r2SCAN gives intermetallic V2CuAl [P4/mmm] a colour CIELAB (L*) of 79, a colour CIELAB (a*) of -2, a colour CIELAB (b*) of -1 and a colour CIELAB (C*) of 2.

r2SCAN predicts that intermetallic ScNi4Al [F-43m] has a permittivity at 633 nm (ε1) of -5.4 and a permittivity at 633 nm (ε2) of 14.

r2SCAN+U predicts that Ca2CrNbO6 (calcium chromium niobium oxide) [I4/m] has a gap slope with pressure of -5.0 meV/GPa, a computed gap slope with log volume of 0.89 eV, a computed least direct gap slope with log volume of -0.24 eV, a log moment slope with log volume of 0.19 and a hydrostatic bulk modulus of 180 GPa.

r2SCAN predicts that Li3Pt2Ge2 [R-3m] has a volume of 14.9 Å³/atom.